DFT results

When ScBi₃Ru₂O₉ (C2/m, monoclinic) is calculated with SCAN+rVV10, the net moment is 0.2 μB per atom.